Simulation summary

r²SCAN + one-dimensional multiphonon theory with HSE06 coupling gives N replacing O in anatase O$_{2}$Ti [I4$_{1}$/amd] (net spin 1 μB at charge +2 and 0 μB at charge +1, in a metastable form at charge +2) (remark: one charge is never the lowest (negative U); the host also self-traps holes; from an extrapolated curve; such values missed their lab check badly, and real capture can be far faster) a direct nonradiative multiphonon hole capture cross section at T = 300 K, initial charge state +1 of 1.2e-16 cm².
r²SCAN + one-dimensional multiphonon theory with HSE06 coupling gives W on In's site next to a vacancy of Ga in InGaZnO4 [P2/m] (with its cations ordered, on the In site with 6 O neighbours at a mean 2.19 Å, net spin 1 μB at charge +1 and 0 μB at charge 0, in a metastable form at charge +1) (remark: the same atoms are lower as another defect; other routes probably dominate; such values missed their lab check badly, and real capture can be far faster) a direct multiphonon-emission cross section for conduction-band electron capture at 300 K, q = +1 of 7.3e-20 cm².